Calculated properties

(CH3)2NNH2(ads) → CH3N(CH2)NH2(ads) + H(ads) on Ru(0001) at a PhEt precoverage of 1.3 nm⁻², 1.59 nm² cell, PhEt: ethylbenzene | RPBE//rev-vdW-DF2 | E_TS − E_IS, with the adsorbed reactant as initial state 1.23 eV
surface reaction Ru(PF3)4_ads → Ru(PF3)3_ads + PF3_ads at the Al/Ru-terminated (110) surface of RuAl | rev-vdW-DF2 (remark: this method missed its lab check) | E_TS − E_IS, with the adsorbed reactant as initial state 0.46 eV
H–I bond scission in adsorbed HI to give adatoms on chlorine-precovered Rh(111) (7.0 Cl atoms/nm²), A = 1.01 nm² | rev-vdW-DF2 (remark: this method missed its lab check on clean surfaces' barriers; an adsorbed state may be short-lived) | E_TS − E_IS, with the adsorbed reactant as initial state 0.20 eV